Simulation summary

Within DD-r2SCAN, substitutional nitrogen paired with substitutional zinc in Si (ground-state structure at each charge state q) is found to have a P_min (q = 0), lowest principal value of the elastic dipole tensor Pij (P > 0 for expansion) of -19.9 eV, an intermediate eigenvalue of the elastic dipole tensor in charge state 0 (positive for lattice expansion) of -12.9 eV and a P1 in the 0 charge state (elastic dipole principal values ordered P1 ≥ P2 ≥ P3, positive for dilatation of the crystal) of -8.1 eV.

Within hybrid DFT (HSE06), Tc on Zr's site in monoclinic ZrO2 [P21/c] (in its lowest form at each charge) (remark: the supercell may bias an open shell's anisotropy; not checked against measurements) is found to have a lowest eigenvalue of the elastic dipole tensor in charge state -1, with the Fermi level at the VBM (positive for lattice expansion) of -5.8 eV, a P2 (principal elastic dipole components ordered P1 ≤ P2 ≤ P3, positive = expansive), q = -1, EF = E_VBM of -1.3 eV and an elastic dipole tensor, max. principal value (q = -1, EF at VBM, > 0 for expansion) of 4.3 eV.

Interstitial Ge in cubic Y2O3 [Ia-3] (in the lowest form on its migration path) was studied in DFT (PBEsol) (remark: not checked against measurements), where its lowest eigenvalue of the elastic dipole tensor in charge state +4, with the Fermi level at the VBM (positive for lattice expansion) equals 19.0 eV, its P2 (principal elastic dipole components ordered P1 ≤ P2 ≤ P3, positive = expansive), q = +4, EF = E_VBM equals 20.7 eV and its elastic dipole tensor, max. principal value (q = +4, EF at VBM, > 0 for expansion) equals 23.3 eV.

Within DD-r2SCAN, a gallium vacancy in GaP (ground-state structure at each charge state q) (remark: not checked against measurements) is found to have a lowest eigenvalue of the elastic dipole tensor in charge state -1, with the Fermi level at the VBM (positive for lattice expansion) of -6.4 eV, a P2 (principal elastic dipole components ordered P1 ≤ P2 ≤ P3, positive = expansive), q = -1, EF = E_VBM of -6.3 eV and an elastic dipole tensor, max. principal value (q = -1, EF at VBM, > 0 for expansion) of -1.0 eV.